First-principles data

Q: What does r2SCAN+rVV10 give for the band of the O-H stretch of OH bonded to Ru (one mode per cell) at the reacting site after the step O-Ru(C5H5)* + H2O → O-Ru(OH)* + CpH (earlier: RuCp2 binds at O-H and loses Cp as CpH) on OH-terminated α-cristobalite SiO2(101) with 4.9 single Si-OH groups per nm² (computational cell 1.6 nm² in area) (remark: not checked against measurements; the product may have lower forms)?
A: The surface-normal component of the infrared intensity per cell is 23 km/mol.

Task: estimate the DFT-PBEsol result for the band of the Si-O stretch of OH bonded to Hf and Si (one mode per cell) at the reacting site before the step O-H* + O-HfCl3* → (O)2HfCl2* + HCl (earlier: HfCl4 binds at O-H and loses Cl as HCl) on (OH + H)/Si(100)-(2×1) with one pair on every dimer and all pairs oriented alike along the row (computational cell 1.2 nm² in area) (remark: not checked against measurements).
Answer: surface-normal component of the infrared intensity per cell 31 km/mol